Calculated properties

NbMoSe4 in No. 187, neutral Nb self-interstitial (Nb_{i}), supercell size: 24 atoms by GGA-PBE (remark: doubtful) -> mean density of states in a window of roughly ±0.4 eV centred on EF 0.325 states/eV per atom
δ3-molybdenum mononitride, neutral vacant N site (VN) (site 2 of 2), supercell size: 32 atoms by GGA-PBEsol -> mean density of states in a window of roughly ±0.4 eV centred on EF 0.427 states/eV per atom
A15 Nb3Pt in Pm-3n by GGA-PBE (remark: doubtful) -> mean density of states in a window of roughly ±0.4 eV centred on EF 1.060 states/eV per atom
TiGaAl in I41md by GGA-PBEsol (remark: doubtful: the average over energy may be far from the value at the Fermi level itself, and can even change the other way) -> mean density of states in a window of roughly ±0.4 eV centred on EF 0.427 states/eV per atom
ordered Mg0.8Cd0.2Ag in No. 123 by r²SCAN -> mean density of states in a window of roughly ±0.4 eV centred on EF 0.263 states/eV per atom
RhIrO4 in No. 65, Fe incorporated on the Rh sublattice (FeRh), on 1 of 4 sublattice sites by GGA-PBEsol -> mean density of states in a window of roughly ±0.4 eV centred on EF 0.514 states/eV per atom, spin polarization near the Fermi level -4.81 %, M_tot per cell 0.894 Bohr magnetons, largest local magnetic moment (spin contribution) 0.949 Bohr magnetons
tungsten mononitride (WN) in No. 186, (10-10) face, 5.0 Å thin film by RPBE (remark: doubtful) -> mean density of states in a window of roughly ±0.4 eV centred on EF 0.796 states/eV per atom
Zr2Pt3S3Se7 in No. 156, As incorporated on the Se sublattice (AsSe) (site 7 of 7), 4.76% As-doped by vdW-DF -> mean density of states in a window of roughly ±0.4 eV centred on EF 0.170 states/eV per atom
Ag in Fm-3m by r2SCAN+rVV10 (remark: doubtful) -> mean density of states in a window of roughly ±0.4 eV centred on EF 0.301 states/eV per atom
ordered Si0.5Ge0.5 in No. 45, As incorporated on the Si sublattice (AsSi), 6.25% As-doped by GGA-PBEsol -> mean density of states in a window of roughly ±0.4 eV centred on EF 0.216 states/eV per atom
Hf3Zr2Sn in No. 25 by r2SCAN+SOC -> mean density of states in a window of roughly ±0.4 eV centred on EF 0.836 states/eV per atom
Re36SeN11 in No. 155 by r²SCAN -> mean density of states in a window of roughly ±0.4 eV centred on EF 0.413 states/eV per atom
SnPtSSe3 in No. 156, neutral vacant Pt site (VPt), supercell size: 24 atoms by optB88-vdW (remark: doubtful) -> mean density of states in a window of roughly ±0.4 eV centred on EF 0.305 states/eV per atom
WGe2SiO8 in No. 71, neutral W on the Ge site (WGe), supercell size: 24 atoms by r²SCAN -> mean density of states in a window of roughly ±0.4 eV centred on EF 0.249 states/eV per atom
Ga4NAs3 in No. 8, Ge incorporated on the As sublattice (GeAs) (site 2 of 3), 8.33% Ge-doped by PBEsol+D3 -> mean density of states in a window of roughly ±0.4 eV centred on EF 0.132 states/eV per atom
Cd3SnS4 in No. 65, As incorporated on the S sublattice (AsS) (next to 4 Cd and 2 Sn), 6.25% As-doped by revPBE (remark: doubtful: the average over energy may be far from the value at the Fermi level itself, and can even change the other way) -> mean density of states in a window of roughly ±0.4 eV centred on EF 0.155 states/eV per atom